| formula | case | theory | remark | result |
|---|---|---|---|---|
| reaction SiH(SiH<sub>3</sub>)<sub>2</sub>-SiH<sub>3</sub> + H2O (Si-Si cleavage, aqueous, Si cluster model) | extra explicit H2O: 4, medium: pure water, mechanism: direct with no adduct | LC-ωPBE-D3(BJ)/SMD//B3LYP-D4 | this method missed its lab check | Gibbs energy barrier at 25 °C (largest rise from the reactants or any minimum reached first) 158.9 kJ/mol; log10 of the Eyring rate per bond in s⁻¹ (25 °C, in pure water) -15.0 |
| reaction SiH<sub>2</sub>(SiH<sub>3</sub>)-SiH<sub>3</sub> + OH⁻ (Si-Si cleavage, aqueous, Si cluster model) | 1 further explicit water, etchant at 1 mol/L, associative path | ωB97M-V/C-PCM//B3LYP-D4 | this method missed its lab check; the vibrations don't confirm a saddle; with so few waters the barrier may be far off | Gibbs energy barrier at 25 °C (largest rise from the reactants or any minimum reached first) 31.0 kJ/mol; log10 of the Eyring rate per bond in s⁻¹ (25 °C, 1 mol/L of etchant) 7.4 |
| cleavage of the SiH(OH)-Si back bond (the Si-Si bond) by aqueous HF and H<sub>3</sub>O⁺ on an edge of a ten-atom Si cluster capped with H, representing a Si(100) face | microsolvated by 3 additional H2O, c(preassociated etchant) = 1 mol/L, competing associative path, not the lowest path found | LC-ωPBE-D3(BJ)/SMD//B3LYP-D4 | this method missed its lab check | Gibbs energy barrier at 25 °C (largest rise from the reactants or any minimum reached first) 125.0 kJ/mol |
| Ti–O bond cleavage in TiF<sub>3</sub>-OTi(OH)<sub>3</sub> (a cluster model of TiO<sub>2</sub>) by F⁻ in aqueous solution | 3 additional explicit waters, etchant concentration 1 mol/L, via initial coordination of the entering group to the metal | ωB97M-V/SMD//B3LYP-D4 | this method missed its lab check; the metal has fewer neighbors than in many solids, so may react far more easily than its film; the metal may hold too few waters; ωB97M-V's barriers on metals are below measured ones; forms with a further bridge, which can be much lower, were left out | Gibbs energy barrier at 25 °C (largest rise from the reactants or any minimum reached first) 60.6 kJ/mol; log10 of the Eyring rate per bond in s⁻¹ (25 °C, 1 mol/L of etchant) 2.2 |
| oxidation in aqueous solution of the Si-Si bond in SiH-Si at a corner atom of a ten-silicon-atom cage capped with H, mimicking a (111) face, by ClO⁻ ions | 3 extra explicit H2O, [etchant] = 1 M, multistep oxidation pathway | LC-ωPBE-D3(BJ)/SMD//B3LYP-D4 | this method missed its lab check; only the oxidant's O transfer was searched, and its Cl transfer may be much faster | Gibbs energy barrier at 25 °C (largest rise from the reactants or any minimum reached first) 89.7 kJ/mol; log10 of the Eyring rate per bond in s⁻¹ (25 °C, 1 mol/L of etchant) -2.9 |
| F⁻ attack on the germanium model cluster Ge(GeH<sub>3</sub>)(OH)<sub>2</sub>-GeH<sub>3</sub> with Ge–Ge bond rupture in aqueous solution | extra explicit waters: 4, etchant: 1 M, mechanism: direct (no adduct), path: alternative to the lowest found | ωB97M-V/C-PCM//B3LYP-D4 | this method missed its lab check; ωB97M-V's barriers for Ge and SiGe are far above those from measured etch rates | Gibbs energy barrier at 25 °C (largest rise from the reactants or any minimum reached first) 95.1 kJ/mol |
| oxidation of the SiGe model compound SiH(GeH<sub>3</sub>)(OH)–H at the Si–H bond with HO<sub>2</sub>⁻ in aqueous solution | 3 extra explicit H2O, [etchant] = 1 M, multistep oxidation pathway | LC-ωPBE-D3(BJ)/SMD//B3LYP-D4 | this method missed its lab check | Gibbs energy barrier at 25 °C (largest rise from the reactants or any minimum reached first) 87.6 kJ/mol; log10 of the Eyring rate per bond in s⁻¹ (25 °C, 1 mol/L of etchant) -2.5 |
| oxidation of the Si–Si bond in the silicon cluster model SiH<sub>2</sub>F-SiH<sub>3</sub> by HO<sub>2</sub>⁻ in aqueous solution | 3 extra explicit H2O, [etchant] = 1 M, multistep oxidation pathway | DLPNO-CCSD(T)/CBS//B3LYP-D4 plus ωB97M-V/SMD solvation | this method missed its lab check | Gibbs energy barrier at 25 °C (largest rise from the reactants or any minimum reached first) 20.5 kJ/mol; log10 of the Eyring rate per bond in s⁻¹ (25 °C, 1 mol/L of etchant) 9.2 |
| wet chemical oxidation of the Si-Ge bond in SiGe (cluster model Si(GeH<sub>3</sub>)(SiH<sub>3</sub>)(OH)-GeH<sub>3</sub>) by aqueous H<sub>2</sub>O<sub>2</sub> | 3 extra explicit H2O, [etchant] = 1 M, multistep oxidation pathway | ωB97M-V/SMD//B3LYP-D4 | this method missed its lab check; ωB97M-V's barriers for Ge and SiGe are far above those from measured etch rates | Gibbs energy barrier at 25 °C (largest rise from the reactants or any minimum reached first) 95.3 kJ/mol; log10 of the Eyring rate per bond in s⁻¹ (25 °C, 1 mol/L of etchant) -3.9; log10 of the second-order Eyring rate constant per bond in L mol⁻¹ s⁻¹ (25 °C, dilute limit) -3.9 |
| aqueous cleavage of the Si-O bond of Si(OSi(OH)3)2(OH)-OSi(OH)3 (a cluster model of SiO2) by water (helped by H3PO4) | 1 M etchant, 3 more waters treated explicitly, associative channel | ωB97M-V/C-PCM//B3LYP-D4 | this method missed its lab check | Gibbs energy barrier at 25 °C (largest rise from the reactants or any minimum reached first) 83.1 kJ/mol; log10 of the Eyring rate per bond in s⁻¹ (25 °C, 1 mol/L of etchant) -1.8 |
| oxidation of the Ge–Ge bond in the germanium cluster model GeH<sub>2</sub>(GeH<sub>3</sub>)–GeH<sub>3</sub> by peracetic acid in aqueous solution | one-step oxidation, [etchant] = 1 M, 3 extra explicit H2O | r2SCAN-D4/SMD//B3LYP-D4 | this method missed its lab check; ωB97M-V's barriers for Ge and SiGe are far above those from measured etch rates | Gibbs energy barrier at 25 °C (largest rise from the reactants or any minimum reached first) 87.1 kJ/mol; log10 of the Eyring rate per bond in s⁻¹ (25 °C, 1 mol/L of etchant) -2.5 |
| the aqueous cleavage of the Sn-O bond of Sn(OH)3-OSn(OH)2CH3 (a cluster model of a tin-oxo resist) by OH⁻ | 3 further explicit waters, etchant at 1 mol/L, hydrolysis | ωB97M-V/SMD//B3LYP-D4 | this method missed its lab check; the metal has fewer neighbors than in many solids, so may react far more easily than its film; the metal may hold too few waters; ωB97M-V's barriers on metals are below measured ones; forms with a further bridge, which can be much lower, were left out | Gibbs energy barrier at 25 °C (largest rise from the reactants or any minimum reached first) 35.6 kJ/mol; log10 of the Eyring rate per bond in s⁻¹ (25 °C, 1 mol/L of etchant) 6.6 |
| the aqueous cleavage of the Si-F bond of Si(SiH3)3-F (a cluster model of silicon after a halogen's etch) by OH⁻ | 6 further explicit waters, etchant at 1 mol/L, associative path | ωB97M-V/SMD//B3LYP-D4 | this method missed its lab check | Gibbs energy barrier at 25 °C (largest rise from the reactants or any minimum reached first) 7.6 kJ/mol; log10 of the Eyring rate per bond in s⁻¹ (25 °C, 1 mol/L of etchant) 11.5 |
| cleavage of the Si–N bond of the silicon nitride cluster model SiF<sub>3</sub>-NHSiH<sub>3</sub> by HF in aqueous solution | 1 further explicit water, etchant at 1 mol/L, associative path | PBE0-D3(BJ)/SMD//B3LYP-D4 | this method missed its lab check; rough, as its top isn't a saddle; ωB97M-V's Si-N barriers are far below those from measured etch rates | Gibbs energy barrier at 25 °C (largest rise from the reactants or any minimum reached first) 52.3 kJ/mol; log10 of the Eyring rate per bond in s⁻¹ (25 °C, 1 mol/L of etchant) 3.6 |
| hydrated F⁻ and NH<sub>4</sub>⁺ cleaving the Ge-Ge bond of Ge(GeH<sub>3</sub>)<sub>3</sub>-GeH<sub>3</sub>, a cluster model of Ge | 3 more waters included explicitly, 1 mol dm⁻³ etchant with its components already associated, proceeds directly with no adduct | LC-ωPBE-D3(BJ)/SMD//B3LYP-D4 | this method missed its lab check; ωB97M-V's barriers for Ge and SiGe are far above those from measured etch rates | Gibbs energy barrier at 25 °C (largest rise from the reactants or any minimum reached first) 182.4 kJ/mol; log10 of the Eyring rate per bond in s⁻¹ (25 °C, 1 mol/L of preassociated etchant) -19.2 |
| Si-N bond breaking by H2O (aqueous, Si3N4 cluster model Si(NH<sub>2</sub>)<sub>3</sub>-NH<sub>2</sub>) | alternative associative route rather than the lowest found, in neat water with 2 additional explicit waters | DLPNO-CCSD(T)/CBS//B3LYP-D4 plus ωB97M-V/SMD solvation | this method missed its lab check; ωB97M-V's Si-N barriers are far below those from measured etch rates | Gibbs energy barrier at 25 °C (largest rise from the reactants or any minimum reached first) 89.8 kJ/mol |